Simulation summary

Mg2Fe9ZnO16 (space group C222, No. 21) | PBE+U | total magnetic moment per atom: 0.14 μB/atom
Pd2MnNiO4 (space group P2/m), on the lattice of Pd2CoNiO4 | DFT-PBEsol | total magnetic moment per atom: 0.53 μB/atom
Lu4FeIn6Ga6 (space group Im-3m, No. 229) | DFT-PBE | total magnetic moment per atom: 0.09 μB/atom
Fe3CoPdNi (space group P4mm) | DFT-PBE | total magnetic moment per atom: 1.88 μB/atom
Fe3GaC (space group Pm-3m), spins ferromagnetic | DFT-PBEsol | total magnetic moment per atom: 0.61 μB/atom
Li4MnCo3O8 (space group R-3m) | DFT (LDA) | total magnetic moment per atom: 0.13 μB/atom
monoclinic Li2MnO3, +3% biaxial strain in the (001) plane | mBJ | total magnetic moment per atom: 0.00 μB/atom
HfCo3C2 (space group P6/mmm, No. 191), on the lattice of HfCo3B2 | revPBE | total magnetic moment per atom: 0.00 μB/atom